According to ωB97M-V/SMD//B3LYP-D4, the transition state in the aqueous cleavage of the Si-C bond of Si(OH)3-CH3 (a cluster model of a low-k organosilicate) by water (2 further explicit waters, in pure water, direct path with no adduct; at this point: Si-O forms, Si-C breaks and 3 H transfers) has a Wiberg bond index of the Si–C bond to the leaving group of 0.44, an IAO-derived charge of the silicon center of 1.83 e, a leaving C atom charge (IAO) of -0.91 e and a Wiberg bond index (WBI) for the incipient Si–O bond of 0.56. At the ωB97M-V/SMD//B3LYP-D4 level, the second transition state in the aqueous cleavage of the Si-C bond of Si(OH)3-CH2F (a cluster model of a low-k film, as made or after a plasma) by HF (3 further explicit waters, etchant at 1 mol/L, associative path; at this point: Si-C breaks and H transfer) shows a Wiberg bond index of the Si–C bond to the leaving group of 0.29, an IAO-derived charge of the silicon center of 1.91 e and a leaving C atom charge (IAO) of -0.42 e. At the ωB97M-V/SMD//B3LYP-D4 level, the intermediate in the aqueous cleavage of the Si-C bond of SiF3-CH2Si(OH)3 (a cluster model of SiC or SiCO) by OH⁻ (3 further explicit waters, etchant at 1 mol/L, associative path; at this point: adduct) shows a Wiberg bond index of the Si–C bond to the leaving group of 0.68, an IAO-derived charge of the silicon center of 1.85 e and a leaving C atom charge (IAO) of -1.18 e. At the ωB97M-V/SMD//B3LYP-D4 level, the second transition state in the aqueous cleavage of the Si-C bond of Si(OH)2F-CH3 (a cluster model of a low-k organosilicate) by water (helped by ethylenediamine) (3 further explicit waters, etchant at 1 mol/L, associative path; at this point: Si-C breaks and 2 H transfers) shows a Wiberg bond index of the Si–C bond to the leaving group of 0.20, an IAO-derived charge of the silicon center of 1.92 e and a leaving C atom charge (IAO) of -1.00 e.